At the r2SCAN level, YTc3B2 in P6/mmm shows a ρ of 8.13 g/cm3, a crystal binding energy relative to isolated atoms of 6.19 eV atom⁻¹ and a density of states at the Fermi energy of 0.553 per eV per atom.